B₃NP₂ in Cmcm | GFN1-xTB (tight binding) (remark: doubtful: the cell and its end members may not have kept one structure) | energy of mixing from BN and BP in the P63/mmc structure: 90.03 meV/atom